When interstitial aluminum at the 90° Shockley partial with an carbon core in SiC (F-43m) (Burgers vector 1/6⟨112⟩, line along ⟨110⟩, glide plane (111), core structure: glide set, with the double-period reconstruction, one defect per 12.3 Å of line) is calculated with HSE06 on r²SCAN geometries (remark: the same calculation in r2SCAN missed its lab check in Si), the segregation energy to the dislocation with E$_F$ at VBM + 0.55 eV, sign chosen so that positive means attraction is 1.71 eV and the segregation energy to the dislocation with E$_F$ at VBM + 2.23 eV, sign chosen so that positive means attraction is 5.02 eV.
When interstitial N at the 30° Shockley partial in C (Fd-3m) (Burgers vector 1/6⟨112⟩, line along ⟨110⟩, glide plane (111), core structure: glide set, with its core atoms paired along the line, one defect per 10.1 Å of line) is calculated with HSE06 on r²SCAN geometries (remark: the same calculation in r2SCAN missed its lab check in Si), the segregation energy to the dislocation with E$_F$ at VBM + 0.07 eV, sign chosen so that positive means attraction is 4.88 eV and the segregation energy to the dislocation with E$_F$ at VBM + 5.13 eV, sign chosen so that positive means attraction is 5.24 eV.
When Ag_i at the 90° Shockley partial in Si (Fd-3m) (Burgers vector 1/6⟨112⟩, line along ⟨110⟩, glide plane (111), core structure: glide set, with the double-period reconstruction, one defect per 15.4 Å of line) is calculated with HSE06 on r²SCAN geometries (remark: the same calculation in r2SCAN missed its lab check), the segregation energy to the dislocation with E$_F$ at VBM + 0.09 eV, sign chosen so that positive means attraction is 1.00 eV and the segregation energy to the dislocation with E$_F$ at VBM + 0.97 eV, sign chosen so that positive means attraction is 1.07 eV.
We ran HSE06 on r²SCAN geometries on substitutional Sb on the P site at the In-core 90° Shockley partial in InP (F-43m) (Burgers vector 1/6⟨112⟩, line along ⟨110⟩, glide plane (111), core structure: glide set, with the double-period reconstruction, one defect per 16.7 Å of line) (remark: the same calculation in r2SCAN missed its lab check in Si; the core shifts or is rebuilt, so it depends on the defects' spacing; includes the potential of a charged line, which depends on the cell) and found that its binding energy to the dislocation, positive if they attract, Fermi level 64% of the way up the gap, charge +2 at the core and 0 in the bulk is 0.64 eV.